First-principles data

When Mg3Pd2Ga (space group P4/mmm) is calculated with r2SCAN, the average net Bader charge per Mg atom is 1.58 e, the average net Bader charge per Pd atom is -1.74 e and the average net Bader charge per Ga atom is -1.25 e. When Ir2Te3 (space group Pbcn, #60) is calculated with r2SCAN, the D(EF) is 0.066 per eV per atom. We ran r2SCAN on CsSc3Se2O6F6 (space group P-3m1, #164) and found that its Se–O nearest-neighbor distance is 1.70 Å, its Sc–F nearest-neighbor distance is 2.02 Å, its Sc–O nearest-neighbor distance is 2.06 Å and its Cs–O nearest-neighbor distance is 3.39 Å. We ran r²SCAN+rVV10 on InSb2Se (space group P21/m, #11) (remark: metallic, and in good metals electrons carry most of the heat) and found that its bulk/shear modulus ratio is 1.81, its longitudinal sound velocity is 2.97 km/s, its transverse acoustic velocity is 1.68 km/s, its average sound velocity is 1.87 km/s, its Debye temp. is 182 K and its minimum phonon thermal conductivity is 0.38 W m-1 K-1. We ran r2SCAN on MnCuSe2 (space group P-42m, #111) and found that its E_f is -0.52 eV atom⁻¹. We ran r2SCAN on SnIn3Ba2 (space group Cm, #8) and found that its modulus of rigidity is 18.0 GPa, its E-modulus is 45.7 GPa, its Poisson's ratio is 0.27, its ρ_calc is 6.13 g/cm³, its modulus of hydrostatic compression is 31.5 GPa and its universal anisotropy is 1.7. When Al4Au3Ca2Ge (space group P-4m2, #115) is calculated with r2SCAN, the number of 4p electrons per germanium atom in filled states is 3.1 and the band center ε_4p − EF of occupied Ge states is -3.65 eV. When Ru3Sc3SiP2 (space group P-62m, #189) is calculated with r2SCAN, the scandium electric field gradient (Vzz) is -1.91 ×10²¹ V/m², the Sc-site field-gradient asymmetry parameter is 0.54, the Sc quadrupolar coupling constant CQ (absolute value) is 10.1 MHz, the highest NQR transition frequency for Sc is 2.11 MHz, the ruthenium electric field gradient (Vzz) is 3.26 ×10²¹ V/m² and the Ru-site field-gradient asymmetry parameter is 0.19.